Crystal; Symmetry; System; measured; Theory; Result
Sr₁₂Al₁₄O₃₃ (S12A7); I4̄, tetragonal; -; -; r2SCAN+rVV10; net magnetic moment μ 0.00 μB/atom
Mg₂ZnS₃; Cmc2₁, orthorhombic; -; -; r2SCAN+rVV10, at 300 K with vibrations; r2SCAN volume at 300 K including vibrational effects 21.60 Å^3/atom
Rb₂O₂ (dirubidium peroxide); Immm, orthorhombic; -; -; an optimally tuned hybrid with spin-orbit coupling; calculated bandgap 5.38 eV
NaInSe₂; R3̄m, rhombohedral; -; -; an independent-particle absorption spectrum (r2SCAN, shifted to r2SCAN+rVV10's gap); calculated energy of the absorption threshold above the fundamental gap 0.63 eV
KNbS₂; P6₃/mmc, hexagonal; -; -; r2SCAN+rVV10; E_form -1.42 eV/atom
Cs₂GeF₆ (caesium hexafluorogermanate); Fm3̄m, cubic; (331)-oriented surface; -; r2SCAN; surface energy per unit area 0.16 J m⁻²
La₅CoPb₃; P6₃/mcm, hexagonal; -; -; r2SCAN; "largest site-resolved magnetic moment 1.12 μB; saturation magnetization 0.00 T; abs((N_↑ − N_↓)/(N_↑ + N_↓)) at E_F 73 %; FM stabilisation energy against the most favourable competing order 15 meV per magnetic atom"
Ga2Te3; Cc; -; Ga2Te3 (defect zinc-blende, F-43m): thermal conductivity 0.5 W/(m K) (polycrystal, approximate, sintered pellet with in-plane vacancies, nearly temperature independent); Boltzmann equation in r2SCAN+rVV10; "proportion of κ_lat due to interband phonon tunnelling at 300 K (r2SCAN with vdW interactions) 1.86 %; lattice thermal conductivity anisotropy ratio κ_max/κ_min at 300 K (BTE, r2SCAN) 1.44; lowest directional κ_L at 300 K (r2SCAN, phonon BTE) 2.60 W/(m·K); mean relative phonon linewidth at 300 K (dispersion-corrected r2SCAN) 1.1 %; average lattice thermal conductivity at 300 K from the Boltzmann transport equation with r2SCAN 3.24 W/(m·K)"
Ag₃SbO₄ (001) surface; P4₁22, tetragonal; -; -; r2SCAN; surface energy per unit area 0.72 J m⁻²
Ba3CaPd; Cm; -; -; r2SCAN; volume per atom 46.7 Å^3/atom
PtIrTe₃; R3̄m, rhombohedral; -; -; r2SCAN+D4; E_form -0.34 eV/atom
alpha-manganese(II) molybdate; -; -; -; r2SCANh; "largest site-resolved magnetic moment 4.15 μB; saturation magnetization 0.00 T; FM stabilisation energy against the most favourable competing order -8 meV per magnetic atom"
Ti₆OF; P3̄1c, trigonal; -; -; r2SCAN, with independent particles; "imaginary part of the film's refractive index at 248 nm 2.46; film n at 248 nm 1.21"
GePN₃; P2₁, monoclinic; -; -; r2SCAN with independent particles and HSE06's gap, at 589 nm; "Δn at 589 nm (for hν < direct E_g) 0.109; refractive index n at 589 nm (below the direct band gap) 2.05"
AgSnTe₂ (102) surface; P4/mmm, tetragonal; -; -; r2SCAN+rVV10; surface energy per unit area 0.47 J m⁻²
Fe₂Ti₂O₇; C2/m, monoclinic; -; -; HSE06; "largest site-resolved magnetic moment 3.98 μB; saturation magnetization 0.00 T; FM stabilisation energy against the most favourable competing order -42 meV per magnetic atom"